{"compound": "Ruddlesden-Popper Ba2ZrO4", "system": "point defect P_O (next to 2 Zr), site fraction 1/20", "method": "HSE06", "lattice constant c [Å]": 13.40, "mean distance from the doped site to its 2 nearest neighbours [Å]": 2.512, "change in volume per atom [%]": 5.171}
{"compound": "LaV2Si2C", "space_group": "P4/mmm", "system": "neutral V vacancy, 24-atom cell", "method": "PBEsol", "mean outward shift of the defect site's first shell of neighbours [Å]": -0.014, "largest shift of a host atom [Å]": 0.036}
{"compound": "cubic MgRh2", "space_group": "Fd-3m", "system": "point defect Ba_Mg, site fraction 1/8", "method": "MS0", "density of states within about 0.4 eV of the Fermi level [states/eV per atom]": 0.835}
{"compound": "tetragonal Rb2NaMnF6", "space_group": "I4/mmm", "method": "LDA+U", "largest spin moment on one atom [μB]": 3.692}
{"compound": "monoclinic In3Se2S", "space_group": "C2/m", "system": "point defect Ga_In (site 3 of 3), site fraction 1/18", "method": "DD-r2SCANH", "calculated widest gap near the Fermi level [eV]": 2.031, "calculated gap between filled and empty levels [eV]": 2.031}
{"compound": "hP12-tungsten diboride", "space_group": "P63/mmc", "system": "point defect Bi_W, site fraction 1/16", "method": "HSE06", "density of states within about 0.4 eV of the Fermi level [states/eV per atom]": 0.227}
{"compound": "La5CoAu2", "space_group": "Pbam", "method": "PBEsol", "remark": "without LO-TO splitting", "highest zone-center phonon frequency [cm-1]": 146}
{"compound": "V5Sn", "space_group": "Cmmm", "method": "r2SCAN", "lattice constant a [Å]": 4.349, "lattice constant b [Å]": 12.49, "lattice constant c [Å]": 3.201, "density [g/cm³]": 7.133, "mean distance to the nearest neighbour [Å]": 2.554, "mean distance from V to its 8 nearest neighbours [Å]": 2.649}
{"compound": "SnGe3", "space_group": "I-42d", "system": "(110) surface, 4.2 Å film, hydrogen-capped", "method": "r2SCAN", "distance between the film's outermost nuclei other than H [Å]": 2.172, "shortest distance between two atoms other than H [Å]": 2.429}
{"compound": "(101)-oriented tetragonal Co5InAl4 surface", "space_group": "P4/mmm", "system": "11.1 Å thick film", "method": "PBEsol", "net magnetic moment [μB/atom]": 0.19}
{"compound": "YbCuSb", "space_group": "P63/mmc", "system": "neutral Yb vacancy, 24-atom cell", "method": "r2SCAN", "remark": "doubtful", "density of states within about 0.4 eV of the Fermi level [states/eV per atom]": 4.687}
{"compound": "Al4ZrTi2O12", "space_group": "R-3", "method": "r2SCAN", "mean electron effective mass [m_e]": 2.75}
{"compound": "orthorhombic LaPtAl", "space_group": "Pnma", "method": "PBEsol", "formation energy [eV/atom]": -1.03}
{"compound": "Cd4ZnSe5", "space_group": "R3m", "system": "(11-20) surface, 8.5 Å film", "method": "PBEsol", "surface energy [J/m2]": 0.32}
{"compound": "(110)-oriented tetragonal Ir4Co surface", "space_group": "I4/m", "system": "4.2 Å thick film", "method": "HSE12s", "density of states within about 0.2 eV of the Fermi level [states/eV per atom]": 0.570, "spin polarisation near the Fermi level [%]": -4.33, "largest spin moment on one atom [μB]": 2.601}
{"compound": "tetragonal KLiAgVO4", "space_group": "I-4", "method": "PBEsol", "volume [Å³/atom]": 13.4}
{"compound": "ZrAuIn", "space_group": "F-43m", "system": "Tl substituting for In, 1 in 8", "method": "PBEsol", "calculated widest gap near the Fermi level [eV]": 0.454, "calculated gap between filled and empty levels [eV]": 0.454}
{"compound": "Pd4Au3Al", "space_group": "I4/mmm", "system": "(100) surface, 8.2 Å film", "method": "WC", "remark": "doubtful: it includes the strain energy of another functional's geometry", "surface energy [J/m2]": 1.66}
{"compound": "monoclinic Y2Ga2Se", "space_group": "C2/m", "method": "r2SCAN", "density of states within about 0.4 eV of the Fermi level [states/eV per atom]": 0.212}
{"compound": "GeSi4C4Sn", "space_group": "I-4", "system": "Pb substituting for Ge, 1 in 4", "method": "HSE06", "calculated widest gap near the Fermi level [eV]": 1.377, "calculated gap between filled and empty levels [eV]": 1.377}
{"compound": "ZrTiNi2InSb", "space_group": "Fdd2", "method": "r2SCAN+rVV10", "remark": "doubtful: it includes the strain energy of another functional's geometry", "formation energy [eV/atom]": -0.63}
{"compound": "(101)-oriented tetragonal Ti3Cu2Ga surface", "space_group": "P4/mmm", "system": "10.8 Å thick film", "method": "HSE06", "remark": "doubtful: it includes the strain energy of another functional's geometry", "surface energy [J/m2]": 2.07}
{"compound": "(100)-oriented tetragonal CaIrP surface", "space_group": "I41md", "system": "8.3 Å thick film", "method": "PBEsol", "density of states within about 0.2 eV of the Fermi level [states/eV per atom]": 0.443}
{"compound": "(11-20)-oriented rhombohedral lithium niobite surface", "space_group": "R3m", "system": "10.1 Å thick film", "method": "HISS+SOC", "calculated smallest direct gap [eV]": 1.221}
{"compound": "Sr2Mg6Zn3", "space_group": "P-62m", "system": "(10-10) surface, 22.1 Å film", "method": "r2SCAN", "surface energy [J/m2]": 0.68}
{"compound": "cubic WCo2", "space_group": "Fd-3m", "method": "HSE06", "density of states within about 0.4 eV of the Fermi level [states/eV per atom]": 0.406, "spin polarisation near the Fermi level [%]": 2.26, "largest spin moment on one atom [μB]": 2.129}
{"compound": "Ta3W2Mo", "space_group": "P4/mmm", "method": "MACE-MPA-0 (machine-learned potential)", "volume [Å³/atom]": 17.0}
{"compound": "orthorhombic Mg2La2BiSbO", "space_group": "Cmcm", "method": "HSE06", "volume [Å³/atom]": 23.7}
{"compound": "tetragonal GaAlPSb", "space_group": "P-4m2", "system": "point defect S_P (next to 4 Al), site fraction 1/8", "method": "WC", "calculated gap between filled and empty levels [eV]": 0.000}
{"compound": "(010)-oriented monoclinic Pt2NiCuAl6 surface", "space_group": "Cm", "system": "4.1 Å thick film", "method": "r2SCAN+rVV10", "surface energy [J/m2]": 1.76}
{"compound": "monoclinic Sn4Se3SC4N4F4", "space_group": "Pm", "method": "r2SCAN+rVV10", "volume [Å³/atom]": 20.1}
{"compound": "triclinic ScSbSe2Te", "space_group": "P1", "system": "neutral point defect Se_i, simulation box of 40 atoms", "method": "r2SCAN+D3(BJ)", "calculated widest gap near the Fermi level [eV]": 0.918, "calculated gap between filled and empty levels [eV]": 0.918}